Computed values

Calculations on Al2Ti6C(111) surface (Fm-3m, No. 225) (9.4 Å slab) with PBEsol+DMFT yield a largest lasting magnetic moment of any d shell in the paramagnetic regime of 0.350 Bohr magnetons, a maximum equal-time d-shell moment of 1.646 Bohr magnetons and a mass enhancement factor of 1.263.